Formula; Functional; Remark; DC dielectric constant
melt-quenched amorphous 43.4ZnO–31.7GeO2–19WO3–5.8In2O3 (mol%); DFT-r2SCAN; a learned potential made the glass; 10.7
amorphous C37H32Si31 at 2.100 g/cm³; DFT-r2SCAN; a learned potential made the glass; 6.41
melt-quenched amorphous Si0.69La0.21Al0.1O0.738N0.738; DFT-r2SCAN; a learned potential made the glass; 11.1
melt-quenched amorphous 54ZrO2–46TiO2 (mol%); DFT-r2SCAN; a learned potential made the glass; 26.1
melt-quenched amorphous 82.4SiO2–10.6Al2O3–7.1B2O3 (mol%); DFT-r2SCAN; a learned potential made the glass; 4.04
amorphous Si53Ge47 oxide; DFT-r2SCAN; a learned potential made the glass; 4.36
amorphous Si59Y30Al11 oxynitride with 34% N; DFT-r2SCAN; a learned potential made the glass; 10.7
amorphous Si79Al13Y8 oxynitride with 50% N; DFT-r2SCAN; a learned potential made the glass; 7.92